[r²SCAN] CsRbLa2O4 [P-6m2], (11-20) surface, 3.7 Å film: calculated smallest direct gap = 2.423 eV
[PBEsol] monoclinic Ag4SiSe4 [Cm, #8], substitutional Pb on the Ag site (Pb_Ag) (site 2 of 3), 1 in every 16 substituted: substitution energy = 0.07 eV
[r²SCAN] monoclinic ZnCdGeO4 [Cm, #8]: energy of formation = -1.55 eV/atom
[SCAN+rVV10] trigonal RhNaRb2Br6 [P-3m1, #164], neutral F in an interstitial position (F_i), pure-element reservoirs, 30-atom supercell (remark: doubtful: it includes the strain energy of another functional's geometry): defect formation energy = -0.98 eV
[PBEsol] orthorhombic Ru2B3C [Fmm2, #42]: density = 7.885 g/cm³, mean distance to the nearest neighbour = 1.856 Å, lattice constant a = 5.633 Å, lattice constant b = 9.154 Å, lattice constant c = 8.057 Å, mean distance from B to its 3 nearest neighbours = 1.815 Å
[TM] Ti2WAl [Fm-3m], neutral W-on-Al antisite, 32-atom cell, from the pure elements (remark: doubtful: it includes the strain energy of another functional's geometry): defect formation energy = 1.44 eV
[HSE06] rhombohedral rubidium hexafluorobromate (RbBrF6) [R-3m, #166], (11-20) surface, 7.8-Å-thick slab: ionization energy = 9.07 eV
[HSE06] (0 0 1)-oriented cubic Bi5Se8 surface [F-43m, #216], 11.9-Å-thick slab: density of states within about 0.2 eV of the Fermi level = 0.352 states/eV per atom
[optB88-vdW] hexagonal Bi2Si3O9 [P63/m, #176], substitutional Na on the Bi site (Na_Bi), 1 in every 4 substituted (remark: doubtful: it includes the strain energy of another functional's geometry): substitution energy = 2.54 eV
[r²SCAN] (11-20)-oriented hexagonal VTaB4 surface [P6/mmm, #191], 4.6-Å-thick slab: mean distance to the nearest neighbour = 1.939 Å, distance between the film's outermost nuclei = 3.050 Å, shortest distance between two atoms = 1.738 Å
[HISS] (11-20)-oriented rhombohedral Hg3CdS2Te2 surface [R3m, #160], 10.9-Å-thick slab: calculated smallest direct gap = 1.513 eV
[r²SCAN] monoclinic In3Sr2 [C2/m, #12], substitutional Hg on the In site (Hg_In) (9-fold site), 1 in every 18 substituted: substitution energy = 0.04 eV
[r²SCAN] (10-10)-oriented hexagonal Al3IrTa2 surface [P63/mmc, #194], 13.3-Å-thick slab: mean distance to the nearest neighbour = 2.603 Å, distance between the film's outermost nuclei = 12.10 Å, shortest distance between two atoms = 2.440 Å
[rVV10] GeFCl [P1], neutral Cl vacancy (2-fold site), 36-atom cell: mean outward shift of the defect site's first shell of neighbours = -0.388 Å, largest shift of a host atom = 1.194 Å
[PET-MAD-S 1.6+D3(BJ) (machine-learned potential)] triclinic Hg3Cd3Mg2Se2Te6 [P1, #1]: transverse speed of sound in a polycrystal = 1.405 km/s, elastic Debye temperature = 147.3 K
[r²SCAN] TiTaIn2 [P4/mmm], (110) surface, 6.2 Å film: density of states within about 0.2 eV of the Fermi level = 0.917 states/eV per atom